Simulation summary

Calculations on AgAu$_3$Sn [C2/c] with PBEsol yield a lattice constant a of 5.043 Å, a lattice constant b of 14.72 Å, a lattice constant c of 5.096 Å, a density of 15.04 g/cm³, a mean distance to the nearest neighbour of 2.894 Å and a β of the conventional cell of 107.3 °.
With HSE06, we obtain for HgSe$_2$Te$_4$Zn$_5$ [P3m1] a volume of 28.0 Å³/atom.
With LDA, we obtain for CdMg$_2$Ni [Fm-3m] (on the lattice of Mg2NiCu) (remark: doubtful) a shear modulus (Hill average) of 44.81 GPa, a Young's modulus (Hill average) of 122.5 GPa and a Poisson's ratio (Hill average) of 0.367.
With r2SCAN, we obtain for Ga$_2$Ho [Fd-3m] (remark: doubtful: the cells may be in different spin or electronic states, so their differences needn't come from the stated change) a net moment of 1.22 μB/atom.
With r2SCAN, we obtain for Co$_5$Ti$_3$ [P4/mmm] a transverse speed of sound in a polycrystal of 3.625 km/s and an elastic Debye temperature of 513.1 K.
Calculations on NbTi$_3$ [Pmmn] with r2SCAN yield a volume of 17.4 Å³/atom.
With optB88-vdW, we obtain for Cd$_2$Sb$_2$Zn [P3m1] (on the lattice of Mg2ZnSb2) a density of states within about 0.2 eV of the Fermi level of 0.312 states/eV per atom.
With r2SCAN, we obtain for La4CuAg2In [R-3m] a density of 7.145 g/cm³, a mean distance to the nearest neighbour of 3.173 Å, a lattice constant a of 5.401 Å, a lattice constant c of 26.21 Å and a mean distance from the Cu site to its 8 nearest neighbours of 3.193 Å.
Calculations on Cd3BeS2Te2 [Pm] (-1.5% biaxial strain in the (001) plane) with r2SCAN yield a volume of 26.4 Å³/atom.
Calculations on Sr4Zr4O11 [Amm2] with HSE06 yield an energy of formation of -3.29 eV/atom.
Calculations on Sr2Au3Ag4 [Fmmm] (+1.5% uniaxial strain along [001], other dimensions held) with PBEsol yield a density of states within about 0.2 eV of the Fermi level of 0.335 states/eV per atom, an energy relative to the unstrained cell of 1.905 meV/atom and a uniaxial stress, positive in tension of 1.770 GPa.
Calculations on Sn2SiSe3S [Cm] (Cm order with 39% unlike pairs) with HSE06 (remark: doubtful: it relaxed to a cell whose proportions differ from the given one's by over 8%) yield an energy relative to the Cm order with 56% unlike pairs of 2.910 meV/atom.